Task: estimate the r²SCAN+rVV10 with HSE06 band edges result for Ca3BN3(110)/hexagonal CuI(10-10).
Answer: band offset VBM(Ca3BN3) − VBM(CuI) 1.20 eV and band offset CBM(Ca3BN3) − CBM(CuI) -0.0997 eV

Q: What does r²SCAN+rVV10 give for Fm-3m Pt(100) on Pm-3m NbRh3(100), fit 2?
A: The work of separation per unit area is 6.75 J m-2, the closest atomic contact across the interface is 2.73 Å and the contact potential difference Φ(Pt) − Φ(NbRh3) is 0.897 eV.

Task: estimate the r²SCAN+rVV10 with HSE06 band edges result for Cmc21 Bi2SiO5(110) on I-42d ZnGeP2(110), fit 3.
Answer: band offset VBM(Bi2SiO5) − VBM(ZnGeP2) -2.17 eV and band offset CBM(Bi2SiO5) − CBM(ZnGeP2) -0.299 eV

Q: What does r²SCAN+rVV10 give for Fm-3m Al(100) on I-4 InPS4(100)?
A: The closest atomic contact across the interface is 2.31 Å and the interface dipole barrier is -1.02 eV.

Task: estimate the r²SCAN+rVV10 with HSE06 band edges result for Bi2OS2(001)/CaTe(100).
Answer: band offset VBM(Bi2OS2) − VBM(CaTe) -0.929 eV and band offset CBM(Bi2OS2) − CBM(CaTe) -2.01 eV

Task: estimate the r²SCAN with HSE06 band edges result for W on InGaAs2(001) (remark: this method failed a lab check: a barrier's change between two contacts on one III–V crystal; this method failed a lab check: a barrier's change between two nitrides or other such compounds on Si or Ge).
Answer: n-type SBH -0.0969 eV and p-type SBH 0.616 eV

Q: What does r²SCAN+rVV10 with HSE06 band edges give for P63/mmc Zr(0001) on Pm-3m Ca3SnO(110) (remark: this method failed a lab check: a barrier's change between two metals on one substrate)?
A: The n-type SBH is 0.430 eV and the p-type SBH is -0.189 eV.

Task: estimate the r²SCAN+rVV10 with HSE06 band edges result for the Pt(100)/GdInO3(10-10) interface (remark: this method failed a lab check: a barrier's change between two metals on one substrate; 4f levels left out).
Answer: n-type SBH 1.29 eV and p-type SBH 2.25 eV